DFT results

| Compound | Space group | Case | Method | Remark | Result | measured |
|---|---|---|---|---|---|---|
| splitting of a free MnOF2 molecule into neutral MnF2 and O fragments | - | - | r²SCAN-D4//ωB97X-D3(BJ) | not checked against measurements; the double hybrid and the other functionals disagree | bond dissociation energy D_0 3.52 eV | - |
| PdBiTe | P2_13 | DFT-r2SCAN optimised crystal structure | HSE06 | without dispersion, so weakly bound layers or chains may lie too far apart | G/A (ballistic) across (001) 0.355 ×10¹⁵ S/m²; G/A (ballistic) across (110) 0.331 ×10¹⁵ S/m²; G/A (ballistic) across (111) 0.335 ×10¹⁵ S/m² | - |
| β-Si3N4 | P63/m | Au on Si's site, net spin 1 μB at charge -2 and 0 μB at charge -3 | r²SCAN | such barriers missed their lab check, and real ones can be far lower | Eb,n (classical, CC diagram, q = -2 before capture) 1.22 eV; electron capture barrier from Marcus theory (initial charge state -2) 0.47 eV; Marcus barrier height for hole trapping at the defect with charge -3 0.88 eV | - |
| N occupying the oxygen site in a-InGaZnO4 cooled from the melt at 270 K/ps | - | at an O position whose bonds measured 1.87 and 1.98 Å to Zn and 2.08 and 2.22 Å to In before the defect was created | HSE06 | a learned potential made the glass; not checked against measurements, and a related check on crystals missed; one site in one model; includes a lasting rearrangement of the glass | charge-state transition level (1-/1+) referenced to the VBM 1.63 eV | - |
| non-crystalline SiO2 with 4.1 surface OH groups per square nanometer | - | reaction [C2H3O2]* + Ru(EtCp)(dmpd) → dmpd* + [C2H3O2]Ru(EtCp)* (Ru(EtCp)(dmpd) = (2,4-dimethylpentadienyl)(ethylcyclopentadienyl)ruthenium) at a full inhibitor layer of acetic acid (bound by AcOH + OH* → C2H3O2* + H2O; 3.4 per nm²), supercell area of 1.45 nm² | r²SCAN+rVV10 | not checked against measurements; one patch of a glass that a learned potential made; the slab has a lower form | ΔEr for forming the adsorbed products from the non-interacting reactants 0.16 eV; energy of the separated products relative to the separated reactants 2.10 eV | - |
| an isolated pair of neutral Ti and Pb atoms | - | lowest electronic state found, relative to the separate atoms | scalar-relativistic LDA | not checked against measurements | interatomic potential at 0.7 Å 762.3 eV; interatomic potential at 0.8 Å 458.0 eV; interatomic potential at 0.9 Å 287.4 eV | - |
| isolated system of one neutral phosphorus atom and one neutral technetium atom | - | spin-polarized (unrestricted), lowest state found | scalar-relativistic r²SCAN | - | number of excess majority-spin electrons at a distance of 0.5 Å 0.00; number of excess majority-spin electrons at a distance of 0.6 Å 2; number of excess majority-spin electrons at a distance of 0.7 Å 2; number of excess majority-spin electrons at a distance of 0.8 Å 2; number of excess majority-spin electrons at a distance of 0.9 Å 2; number of excess majority-spin electrons at a distance of 1 Å 0.00 | - |
| isolated system of one neutral fluorine atom and one neutral thallium atom | - | lowest electronic state obtained, classical binary collision, repulsive part of the potential only, energy in the centre-of-mass frame | scalar-relativistic r²SCAN | not checked against measurements | MTCS at 100 eV 3.46 Å²; MTCS at 300 eV 2.10 Å²; MTCS at 1000 eV 1.08 Å²; MTCS at 3000 eV 0.528 Å² | - |
| bare ruthenium(0001) versus amorphous SiO2, OH coverage 4.1 nm⁻² | - | initial uptake of RuO4 after the inhibitor C6H6 (100 Pa; a layer with a one-molecule gap in each cell wherever it stays), precursor partial pressure 10 Pa | transition-state theory on r²SCAN+rVV10 (no better than guessing on published processes) | this method missed its lab check on sticking probabilities; first steps on ideal surfaces, not a film's selectivity; one patch of a glass that a learned potential made; the limits are for a further step that takes 1 s or no time; the slab has a lower form; this approach missed its lab check on selectivity; uptake on Ru(0001) may be too high | lower limit of log10 of the uptake-rate ratio Ru(0001)/SiO2 at 150 °C 11.3; lower limit of log10 of the uptake-rate ratio Ru(0001)/SiO2 at 250 °C 10.0; upper limit of the common logarithm of the uptake rate on Ru(0001) divided by that on SiO2, 150 °C 23.4; upper limit of the common logarithm of the uptake rate on Ru(0001) divided by that on SiO2, 250 °C 22.0 | - |
| monoanion [GeF3]⁻ in water solution | - | trigonal-pyramidal geometry, singlet state | ωB97M-V/SMD//B3LYP-D4 with no outer waters | - | q_IAO(Ge) 0.96 e; average IAO charge per F ligand -0.65 e | - |
| CaAl4 | I4/mmm | DFT-r2SCAN optimised crystal structure | r²SCAN | - | ⟨vF⟩ 8.46 ×10⁵ m/s | - |
| Al7Cu2Ca3 | R-3m | DFT-r2SCAN optimised crystal structure | LAK + Boltzmann transport with a constant mean free path | not checked against measurements | orbital magnetoresistance with the field perpendicular to the current (three-axis average, field × mean free path = 100 T nm) 2.4 %; orbital magnetoresistance with the field perpendicular to the current (three-axis average, field × mean free path = 1000 T nm) 55 %; longitudinal orbital MR (three-axis average, field × mean free path = 100 T nm) 1.0 %; longitudinal orbital MR (three-axis average, field × mean free path = 1000 T nm) 18 % | - |
| Pt2Si (diplatinum silicide) | I4/mmm | - | PBEsol | - | unit-cell parameter a 3.930 Å; unit-cell edge length c 5.944 Å | a = 3.933, c = 5.91 Å (α, ZrH2 type, at 34 at.% Si) |
| the gas-phase dissociative electron attachment e⁻ + NEt → H2CN + CH3⁻ | - | parent molecule: ethylnitrene | CCSD(T)//ωB97X-D3(BJ) | not checked against measurements | thermochemical threshold at 0 K 0.84 eV | - |
| the gas-phase dissociative electron attachment e⁻ + ReO3(NH2) → ReO2(NH2) + O⁻ | - | - | PBE0-D3(BJ)//ωB97X-D3(BJ) | not checked against measurements | thermochemical threshold at 0 K 4.47 eV | - |
| the gas-phase reaction Al(CH3CH(CH3)O)(CH3)2 + cyclo[OSiH2OSiH2OSiH2] → Al(OSiH2OSiH2OSiH2CH3)(CH3CH(CH3)O)(CH3) | - | second reactant: a molecular model of a siloxane ring of three Si; surface modeled: silica | r²SCAN-D4//ωB97X-D3(BJ) | not checked against measurements; the new group bends back onto the metal, which a surface may not allow | enthalpy change of the reaction at 298 K -134.0 kJ/mol | - |
| non-crystalline In–Ga–Zn oxide with [In]:[Ga]:[Zn] = 5:1:6 | - | O atom (bonded to 1 In and 3 Zn; 3.87 Å from the defect) at interstitial H (charge +1; as a hydroxyl; nearest metals Zn at 2.4 Å, Zn at 2.4 Å, In at 2.5 Å, Zn at 2.8 Å and In at 2.9 Å) | r²SCAN | such values missed their lab check; a learned potential made the glass | nuclear quadrupole coupling constant C_Q of ¹⁷O 1.52 MHz; EFG asymmetry parameter η 0.86 | - |
| clean (111) facet of Cu | - | reaction CH3S* + H2 → MeSH + H* at a full inhibitor layer of methanethiol (bound by MeSH → CH3S* + ½ H2; 6.1 per nm²), 1.48 nm² slab cell, gas phase at 10 Pa | transition-state theory on rev-vdW-DF2//r²SCAN+rVV10 | r2SCAN+rVV10 missed its lab check on layers' densities and losses; a higher saddle may lie on the way | Arrhenius activation energy at 250 °C, relative to the adsorbed state 0.91 eV; log10(k/s⁻¹) from the adsorbed state at 250 °C 1.6; base-10 logarithm of the reverse rate coefficient in s⁻¹ at 250 °C 9.3; log10 of the reactive uptake coefficient at 250 °C -11.5 | - |
| Br⁻ + GaH⁺ ion-pair channel of gas-phase GaHBr under electron impact | - | - | B2GP-PLYP-D3(BJ)//ωB97X-D3(BJ) | not checked against measurements | thermochemical threshold at 0 K 7.52 eV | - |
| ZnO (zinc oxide) | P6_3mc | hexagonal wurtzite, shear plane (10-11), shear direction [-12-10], cell otherwise free to deform | r²SCAN | - | relative volume change at 1.4% shear strain 0.0 %; relative volume change at 3.5% shear strain -0.1 %; relative volume change at 7% shear strain -0.3 %; relative volume change at 10.5% shear strain -0.6 %; relative volume change at 14% shear strain -1.1 %; relative volume change at 17.5% shear strain -1.8 % | - |
| gaseous PtF⁻ | - | singlet, anion of: platinum monofluoride | ωB97X-D3(BJ) | - | Hirshfeld atomic charge of Pt -0.59 e; Hirshfeld atomic charge of F -0.41 e | - |
| splitting of a free SnClBr molecule into neutral SnCl and Br fragments | - | - | r²SCAN-D4//ωB97X-D3(BJ) | not checked against measurements | bond dissociation energy D_0 3.45 eV | - |
| the gas-phase dissociative electron attachment e⁻ + TaCl3I → TaCl2I⁻ + Cl | - | - | ωB97M-V//ωB97X-D3(BJ) | not checked against measurements | thermochemical threshold at 0 K 2.79 eV | - |
| H-terminated Si(100)-(2×1), one H per dimer atom | - | etch step (*Ge)2(*GeH)SiH + H(g) → (*Ge)2SiH2 + *GeH• (H• breaking the Si-Ge dimer bond, from the Si side; Ge in place of three of the site's Si neighbours), cell area 1.18 nm² | HSE06-D3(BJ)//r²SCAN+rVV10 | not checked against measurements | reaction energy with the separated reactants as the zero of energy -1.37 eV | - |
| bare W(110) | - | reaction [C4H4S]* + Mo(CO)6 → [C4H4S]Mo(CO)5* + CO at a full inhibitor layer of thiophene (bound by thiophene → C4H4S*; 2.7 per nm²), 1.48 nm² cell, gas at 10 Pa | transition-state theory on rev-vdW-DF2//r²SCAN+rVV10 | not checked against measurements; other bonds change too; with estimated vibrations | EA (Arrhenius) for volatile product desorption at 250 °C 2.60 eV; decadic logarithm of the rate constant for release of the gaseous product from the surface in s⁻¹ at 250 °C -7.0 | - |
| bare copper(111) versus amorphous HfO2, OH coverage 6.7 nm⁻² | - | initial uptake of methoxo(methyl)bis(methylcyclopentadienyl)hafnium after the inhibitor 3-hexyne (100 Pa; a full layer wherever it stays), precursor partial pressure 10 Pa | transition-state theory on r²SCAN+rVV10 (no better than guessing on published processes) | this method missed its lab check on sticking probabilities; first steps on ideal surfaces, not a film's selectivity; one patch of a glass that a learned potential made; this approach missed its lab check on selectivity; uptake on Cu(111) is rough; uptake on HfO2 may be too low | log10 of the relative uptake rate on Cu(111) versus HfO2 at 250 °C -25.7; log10 of the relative uptake rate on Cu(111) versus HfO2 at 350 °C -22.0 | - |
| the reaction ScCp2Cl* + AlH(CH3)2* → ScCp2* + AlH(CH3)2Cl* on Al/Sc-terminated Al3Sc(111) | - | - | harmonic transition-state theory on optB88-vdW//rev-vdW-DF2 | the same calculation in rev-vdW-DF2 missed its lab check on barriers; the path may rise further; only an estimate, as no saddle converged; further bonds break past the saddle | log10 k_fwd (s⁻¹ per site, unit coverages) at 200 °C 5.9; log10 k_fwd (s⁻¹ per site, unit coverages) at 300 °C 7.1; log10 k_fwd (s⁻¹ per site, unit coverages) at 400 °C 8.0; log10 of the backward rate constant in site⁻¹ s⁻¹ at 300 °C and unit coverages 8.2 | - |
| non-crystalline In–Ga–Zn oxide with [In]:[Ga]:[Zn] = 5:1:3 | - | In atom (with a share of the trapped electrons; neighbours O at 2.10, 2.11, 2.28 and 2.30 Å; nearest metal In at 2.80 Å; 2.7 Å from the defect) at interstitial H (charge -1; as a hydroxyl; nearest metals Ga at 2.4 Å, Ga at 2.6 Å, Zn at 2.6 Å, In at 2.7 Å and In at 2.8 Å) | r²SCAN ΔSCF | not checked against measurements; a learned potential made the glass; it may ionize in a larger cell; metals trap two of the electrons, and in HSE06 such forms are almost never as stable as charge +1; includes a lasting rearrangement of the glass; without the cell's charged background, about 0.2 eV higher per unit of positive charge | In 3d core-level binding energy shift relative to the In average in the defect-free film -0.46 eV | - |
| a free-standing (101) film of 6 cation layers cut from polar orthorhombic (Pmn21) HfO2 | - | indexed on a 3.4 × 5.1 × 3.8 Å cell, with 1 × (F⁻ added on the positive face and O replaced by F on the negative face) per 26 Å² cell | r²SCAN+rVV10 | not checked against measurements | E(parent bulk) − E(monoclinic P21/c bulk) 109.9 meV per cation | - |
| MgO | Fm-3m | N on O's site, charge +1, spin 1, about D3d symmetry, nucleus: O with 6 Mg at 2.10 to 2.15 Å, 2.92 Å from the atom with the most spin, mean of 6 alike | r²SCAN on HSE06 geometries | - | nuclear quadrupole coupling constant of ¹⁷O -1.18 MHz; Voronoi atomic spin population ρ 0.062 electrons | - |
| gaseous ZrCl | - | name: zirconium monochloride | B2GP-PLYP-D3(BJ)//ωB97X-D3(BJ) | not checked against measurements; a ground state's spin is unsure | IE_ad 6.46 eV | - |
| the reaction CH3C* → CH3* + C* on Al-terminated θ-CuAl2(001) | - | - | rev-vdW-DF2 | this method missed its lab check | energy barrier for the surface reaction from the adsorbed initial state 2.00 eV | - |